the gas-phase reaction SiCl(CH3)3 + cyclo[NHSiH2NHSiH2] → Si(CH3)3(cyclo[NSiH2NHSiH2]) + HCl, second reactant: a molecular model of a silazane ring of two Si; surface modeled: silicon nitride by ωB97X-D3(BJ) -> length of the new silicon–nitrogen bond in the first reaction product 1.73 Å, Si-N Mayer BO (bond formed, product 1) 1.06, Si Hirshfeld charge (reaction site, first product) 0.43 e, newly formed H–Cl bond distance in product 2 1.28 Å, Mayer bond index for the H-Cl bond formed in the second product 0.99
Cl⁻ production by DEA to gas-phase CrOCl with CrO as the neutral fragment by B2GP-PLYP-D3(BJ)//ωB97X-D3(BJ) (remark: not checked against measurements; spin-contaminated) -> thermochemical onset at 0 K 0.93 eV
ordered Ge$_{0.25}$Si$_{0.75}$ (P$\bar{4}$m2, #115), K$_{\mathrm{Si}}$, ordered alloy, Wyckoff position 2g with 2 Si and 2 Ge neighbors at an average distance of 2.38 Å, most favorable growth conditions for this defect, Δμ_K = -0.58 eV, Δμ_Si = 0 eV by r2SCAN with HSE06 band edges (remark: not converged with the cell's size; the defect may not keep this charge in a larger cell; not checked against measurements) -> defect formation energy of the +2 charge state for E$_F$ at the valence band edge 4.58 eV, defect formation energy of the -3 charge state for E$_F$ at the valence band edge 8.41 eV
interstitial Ge atom in amorphous hydrogenated silicon nitride, a-SiN:H, containing 20 at.% H, E$_F$ at midgap by r2SCAN+rVV10 on r2SCAN geometries (remark: not checked against measurements; the glass is a bond-switching model; no lower charge was tried; the guest binds to a flaw of the glass in some cells) -> equilibrium charge state 0.00 e
C$_2$H$_2$(ads) on Co(0001) by r2SCAN+rVV10//rev-vdW-DF2 (remark: the same calculation in rev-vdW-DF2 missed its lab check) -> binding energy to the surface (negative if bound) -3.12 eV, E$_{form}$ using CH$_4$ gas and H$_2$ gas as references 1.79 eV
gaseous Bi(OH) by PBE0-D3(BJ) -> dipole moment 1.95 D, energy of the highest-lying occupied molecular orbital -5.69 eV, calculated HOMO–LUMO gap 3.09 eV, zero-point correction 31.4 kJ mol⁻¹, entropy at 298 K and standard pressure 271 J/(mol K), wavenumber of the strongest IR-active mode in the harmonic approximation 554 1/cm
AlN in the flat-layer P6_3/mmc-type hexagonal structure (planarity imposed), with Mg on 4.17% and Si on 4.17% of cation sites, zero external stress, random alloy modelled by one Al$_{44}$Mg$_2$Si$_2$N$_{48}$ SQS by LDA (remark: not checked against measurements) -> relative energy with respect to the wurtzite phase 186.2 meV per formula unit
clean (10$\bar{1}$0) surface of AlN, O atom (in C3H7O; bonded to C, and to Al of the surface) of reacted iPrOH (split into C3H7O (on Al) and H (on N)), surface concentration Γ = 1.08 nm⁻² by HSE06 ΔSCF on r2SCAN+rVV10 geometries (remark: its lab check passed, but had no case like this; other products may be lower) -> O 1s binding energy (referenced to the vacuum level of the adsorbate-free surface, calibrated to one measured line) 535.33 eV
elementary step Co(CH$_2$CHCH)(CO)$_3$* → Co(CO)$_3$* + CH$_2$CHCH* on CoAl(110) with mixed Al/Co termination by harmonic transition-state theory on r2SCAN+rVV10//rev-vdW-DF2 (remark: the same calculation in rev-vdW-DF2 missed its lab check on barriers; the energy of spin polarization is rev-vdW-DF2's; the program warned about an electronic state; the slab's lower magnetic state isn't used) -> base-10 logarithm of the forward reaction rate constant in s⁻¹ at 200 °C 12.2, base-10 logarithm of the forward reaction rate constant in s⁻¹ at 300 °C 12.3, base-10 logarithm of the forward reaction rate constant in s⁻¹ at 400 °C 12.3, log10 of the reverse rate coefficient in s⁻¹ per surface site at 300 °C, for unit coverages of the reacting species 11.9
clean Ru(0001) surface, RuO4 adsorbed on a full inhibitor layer of trichloro(propyl)silane (bound by Si(nPr)Cl3 → SiC3H7Cl* + 2 Cl*; 1.3 per nm²), supercell area of 1.57 nm² by r2SCAN+rVV10 (remark: not checked against measurements) -> adsorption energy of the intact molecule, negative when bound -4.70 eV
reaction IrCp(CO)2(g) + 2 Al(C2H5)3(g) → IrAl(s) + AlCp(g) + 3 C2H4(g) + 3 C2H6(g) + 2 CO(g) by r2SCAN+rVV10//rev-vdW-DF2 (remark: this method missed its lab check, putting depositions too far uphill) -> E$_{elec}$(products) − E$_{elec}$(reactants) 0.72 eV, free energy change of the reaction at 200 °C, 1 bar of each gas -3.19 eV, free energy change of the reaction at 300 °C, 1 bar of each gas -3.95 eV, free energy change of the reaction at 400 °C, 1 bar of each gas -4.68 eV
[PtCl2(OH)4]2− in water, six-coordinate octahedral, total spin 0 by B3LYP-D4/C-PCM with 12 explicit outer waters -> average platinum–chlorine bond length 2.373 Å, average platinum–hydroxide bond distance 2.023 Å, H-bond count with outer waters (solute as donor) 4, number of HOH···solute hydrogen bonds from the outer waters 8
pristine Si$_{0.5}$Ge$_{0.5}$(100) with buckled dimers in a p(2×2) arrangement, O atom (in ClMoO2; bonded to Mo, and to Si of the surface) of reacted MoO2Cl2 (split into ClMoO2 (on Ge and Si) and Cl (on Si)), surface concentration Γ = 0.82 nm⁻² by PBEsol ΔSCF on r2SCAN+rVV10 geometries (remark: not checked against measurements; one random arrangement of the alloy; other products may be lower; less sure, as electrons probably drifted into a level that the hole pulls down) -> ΔE$_B$(O 1s) relative to Mo-bonded O in MoO$_2$Cl$_2$ gas -2.48 eV
gaseous ZrF4(thf)⁺, doublet, in loosely held pieces, cation of: tetrafluoro(tetrahydrofuran)zirconium by ωB97X-D3(BJ) -> shortest d(Zr–F) 1.883 Å, d(Zr–O) 4.230 Å
amorphous In-Ga-Zn oxide (In:Ga:Zn = 2:1:1), O atom (bonded to 2 In and 2 Ga; 3.34 Å from the defect) at interstitial H (charge +1; as a hydroxyl; nearest metals In at 2.7 Å, In at 2.7 Å, In at 2.8 Å, In at 3.2 Å and Ga at 3.4 Å) by r2SCAN (remark: not checked against measurements; a learned potential made the glass; without the cell's charged background, about 0.2 eV higher per unit of positive charge; with the core hole its sign may differ) -> initial-state O 1s core-level shift (CLS) from the mean O binding energy in the defect-free film 0.81 eV, ΔE$_B$(O 1s, initial state) with respect to the same site in the defect-free cell 0.07 eV
OsHfGe (P$\bar{6}$2m, #189), r2SCAN-optimized geometry by r2SCAN -> Sharvin conductance per unit area through the (0001) plane 0.753 ×10¹⁵ S/m², Sharvin conductance per unit area through the (10$\bar{1}$0) plane 0.234 ×10¹⁵ S/m², Sharvin conductance per unit area through the (11$\bar{2}$0) plane 0.232 ×10¹⁵ S/m², Sharvin conductance per unit area through the (10$\bar{1}$1) plane 0.656 ×10¹⁵ S/m²